First-principles data

Task: estimate the optB88-vdW//rev-vdW-DF2 result for CH3CH(CH2)CH3 on IrAl(110) with mixed Al/Ir termination (in-plane cell area 1.02 nm²) (remark: not checked against measurements).
Answer: mean formation energy per adsorbate (1.0 per nm², against CH4(g) and H2(g)) 2.08 eV, mean formation energy per adsorbate (2.0 per nm², against CH4(g) and H2(g)) 1.99 eV, mean formation energy per adsorbate (2.9 per nm², against CH4(g) and H2(g)) 1.95 eV, mean formation energy per adsorbate (3.9 per nm², against CH4(g) and H2(g)) 1.91 eV, mean formation energy per adsorbate (4.9 per nm², against CH4(g) and H2(g)) 2.21 eV and mean formation energy per adsorbate (5.9 per nm², against CH4(g) and H2(g)) 2.72 eV

Q: What does optB88-vdW//rev-vdW-DF2 give for an adlayer of CH on Ni-terminated δ-Ni2Si(100) (axes b < a < c) (1.05 nm² cell) (remark: not checked against measurements)?
A: The mean formation energy per adsorbate (1.0 per nm², against CH4(g) and H2(g)) is 1.56 eV, the mean formation energy per adsorbate (3.8 per nm², against CH4(g) and H2(g)) is 1.80 eV, the mean formation energy per adsorbate (5.7 per nm², against CH4(g) and H2(g)) is 1.90 eV and the mean formation energy per adsorbate (7.6 per nm², against CH4(g) and H2(g)) is 1.99 eV.

Q: What does r2SCAN+rVV10//rev-vdW-DF2 give for an adlayer of RhCp on Si-terminated MnP-type RhSi(011) (axes b < a < c) (in-plane cell area 1.58 nm²) (remark: not checked against measurements; the surface itself rearranges)?
A: The mean formation energy per adsorbate (4.4 per nm², against Rh(s), CH4(g) and H2(g)) is 5.72 eV.

Q: What does RPBE//rev-vdW-DF2 give for atomic fluorine adsorbed as a layer on Si-terminated tetragonal WSi2(112) (in-plane cell area 1.24 nm²) (remark: not checked against measurements)?
A: The mean formation energy per adsorbate (0.8 per nm², against F2(g)) is -4.28 eV, the mean formation energy per adsorbate (2.4 per nm², against F2(g)) is -4.24 eV and the mean formation energy per adsorbate (4.8 per nm², against F2(g)) is -4.18 eV.

Task: estimate the r2SCAN+rVV10//rev-vdW-DF2 result for CH/Ru(10-15) (in-plane cell area 1.35 nm²).
Answer: mean formation energy per adsorbate (13.3 per nm², against CH4(g) and H2(g)) 0.95 eV and mean formation energy per adsorbate (14.8 per nm², against CH4(g) and H2(g)) 1.11 eV

Task: estimate the optB88-vdW//rev-vdW-DF2 result for CH3O/Ir(211) (in-plane cell area 1.09 nm²) (remark: the surface itself rearranges; a forced packing, past saturation).
Answer: mean formation energy per adsorbate (13.7 per nm², against CH4(g), H2O(g) and H2(g)) 1.81 eV

Task: estimate the rev-vdW-DF2 result for an adlayer of MoCp on Si-terminated tetragonal MoSi2(112) (in-plane cell area 1.24 nm²) (remark: not checked against measurements; a forced packing, past saturation).
Answer: mean formation energy per adsorbate (4.8 per nm², against Mo(s), CH4(g) and H2(g)) 4.70 eV

Q: What does optB88-vdW//rev-vdW-DF2 give for an adsorbate layer of NH2 on Al3Ta(110) with Al termination (in-plane cell area 1.4 nm²) (remark: not checked against measurements)?
A: The mean formation energy per adsorbate (0.7 per nm², against NH3(g) and H2(g)) is -1.26 eV, the mean formation energy per adsorbate (2.9 per nm², against NH3(g) and H2(g)) is -1.17 eV, the mean formation energy per adsorbate (4.3 per nm², against NH3(g) and H2(g)) is -1.10 eV, the mean formation energy per adsorbate (5.7 per nm², against NH3(g) and H2(g)) is -1.02 eV and the mean formation energy per adsorbate (7.2 per nm², against NH3(g) and H2(g)) is -0.95 eV.

Q: What does RPBE//rev-vdW-DF2 give for NH2 on NiAl(110) with mixed Al/Ni termination (in-plane cell area 0.94 nm²) (remark: not checked against measurements; the surface itself rearranges)?
A: The mean formation energy per adsorbate (10.7 per nm², against NH3(g) and H2(g)) is 0.24 eV and the mean formation energy per adsorbate (12.8 per nm², against NH3(g) and H2(g)) is 0.36 eV.

Q: What does RPBE//rev-vdW-DF2 give for an adlayer of CN on Al/Co-terminated CoAl(110) (0.91 nm² cell) (remark: not checked against measurements; at best metastable in rev-vdW-DF2)?
A: The mean formation energy per adsorbate (8.8 per nm², against CH4(g), NH3(g) and H2(g)) is 2.90 eV.

Task: estimate the RPBE//rev-vdW-DF2 result for O-covered NiSi2(111) surface with Si termination (atomic O adlayer) (in-plane cell area 1.15 nm²) (remark: not checked against measurements; the surface itself rearranges; at best metastable in rev-vdW-DF2; lies above a mixture of thinner and denser layers in rev-vdW-DF2; may be far too high, as forms that rebuild the surface were set aside).
Answer: mean formation energy per adsorbate (12.2 per nm², against O2(g)) -2.28 eV

Task: estimate the RPBE//rev-vdW-DF2 result for CH3O on TiN(100) with mixed N/Ti termination (in-plane cell area 1.07 nm²) (remark: not checked against measurements).
Answer: mean formation energy per adsorbate (9.3 per nm², against CH4(g), H2O(g) and H2(g)) 0.92 eV, mean formation energy per adsorbate (10.2 per nm², against CH4(g), H2O(g) and H2(g)) 1.11 eV and mean formation energy per adsorbate (11.2 per nm², against CH4(g), H2O(g) and H2(g)) 1.30 eV